DFT results

Crystal	Space group	System	Method	Remark	Result
MgO	-	F–Ga defect pair (FO–GaMg), charge 0, atom: O with 1 Ga at 2.10 Å and 5 Mg at 2.11 to 2.14 Å, 2.1 Å from the defect	r2SCAN	-	ground-state q_Bader(O) -1.60 e; defect-induced change in the Bader charge on oxygen 0.07 e
monoclinic HfO2	-	Si–Ta defect pair (SiHf–TaHf), charge +1, atom: O with 1 Si at 1.70 Å and 3 Hf at 2.37 to 2.79 Å, 1.7 Å from the defect	r2SCAN	-	ground-state q_Bader(O) -1.51 e; defect-induced change in the Bader charge on oxygen -0.16 e
alpha-Al2O3	R-3c	Y–Y defect pair (YAl–YAl), charge 0, atom: O with 2 Al at 1.81 to 1.94 Å and 2 Y at 2.06 to 2.22 Å, 2.1 Å from the defect	r2SCAN	-	ground-state q_Bader(O) -1.54 e; defect-induced change in the Bader charge on oxygen 0.13 e
hydroxylated wurtzite ZnO(0001), with 5.6 bridging OH per nm²	-	surface O atom (bonded to H and 2 Zn; accepting an H bond from N; 0.4 Å above the adsorbate-free surface's top heavy atom) beside intact adsorbed HNMe2, coverage 0.92 per nm²	r2SCAN on r2SCAN+rVV10 geometries	the slab has an unscreened polarization field; a bond of the surface opens	ground-state partial charge on O from Bader analysis -1.27 e; net Bader charge of the core-ionized oxygen atom, core-hole charge included -0.79 e
beta-Ga2O3	-	substitutional Hg impurity at the Ga site (HgGa), charge -1, on the Ga site with 6 O at 1.94 to 2.07 Å, atom: O with 2 Ga at 1.80 Å and 1 Hg at 2.19 Å, 2.2 Å from the defect	r2SCAN	-	ground-state q_Bader(O) -1.25 e; defect-induced change in the Bader charge on oxygen 0.05 e
monoclinic ZrO2	P21/c	Ta on Zr's site next to a vacancy of O, charge -3, on the O site with 3 Zr at 2.05 to 2.16 Å	r2SCAN	-	Bader atomic charge at a single O site (distance to defect centre: 2.2 Å) -1.28 e; Bader atomic charge at a single Zr site (distance to defect centre: 2.2 Å) 1.93 e; 2-atom average of the O net atomic charge (Bader) at 2.3 Å from the defect center -1.33 e; Bader atomic charge at a single Zr site (distance to defect centre: 2.3 Å) 2.18 e; Bader atomic charge at a single O site (distance to defect centre: 2.5 Å) -1.36 e; Bader atomic charge at a single O site (distance to defect centre: 3.0 Å) -1.32 e
Cu	Fm-3m	(100) cleavage through a layer of interstitial O, 3.92 O atoms/nm² (1 per 4 primitive surface cells), charge-neutral supercell, cleaved between atomic layers 1.79 Å apart, O on the relaxed cleavage surface	r2SCAN	-	O Bader charge -1.05 e; shortest O-Cu interatomic distance 1.965 Å; height of oxygen relative to the outermost substrate atom 0.78 Å
HfZrO4	Pc	Ti–Y defect pair (TiHf–YZr), defect with net charge -1 in the polar orthorhombic polymorph, (001) planes occupied alternately by hafnium and zirconium	r2SCAN	-	Bader atomic charge at a single O site (distance to defect centre: 4.0 Å) -1.35 e
amorphous SiO2 surface at a coverage of 4.1 Si-CH3 groups per nm²	-	surface O atom (bonded to 2 Si, and to Hf of the adsorbate; 1.5 Å below the adsorbate-free surface's top heavy atom) beside intact adsorbed Hf(OEt)4, adsorption density 0.34 nm⁻²	r2SCAN on r2SCAN+rVV10 geometries	one small patch, and a learned potential made the glass	ground-state partial charge on O from Bader analysis -1.62 e; net Bader charge of the core-ionized oxygen atom, core-hole charge included -0.92 e
ZrSiO4	I41/amd	N on O's site next to P on Si's site, charge 0, atom: O with 1 P at 1.57 Å and 2 Zr at 2.21 to 2.31 Å, 1.6 Å from the defect	r2SCAN	-	ground-state q_Bader(O) -1.48 e; defect-induced change in the Bader charge on oxygen 0.00 e
one oxygen atom introduced into the amorphous W2N structure	-	single-cell value, site of lowest energy, neighbors W (2.03 Å), W (2.03 Å), W (2.10 Å), W (2.35 Å)	r2SCAN	a most stable site has a host atom moved to another place, and a lower one may have been missed; a learned potential made the glass	net Bader charge of the oxygen atom -1.19 e; approximate partial atomic volume of oxygen 4.4 Å³; displacement of the most displaced host atom (N) 2.79 Å
Ru(0001)-p(2×2)-O (θ = 1/4, hcp sites)	-	surface O atom (bonded to 3 Ru, and to Hf of the adsorbate; 0.1 Å above the adsorbate-free surface's top heavy atom) beside intact adsorbed Hf(MeCp)2Me(OMe), adsorption density 0.57 nm⁻²	r2SCAN on r2SCAN+rVV10 geometries	at best metastable, as a reacted form is lower	ground-state partial charge on O from Bader analysis -1.02 e; net Bader charge of the core-ionized oxygen atom, core-hole charge included -0.73 e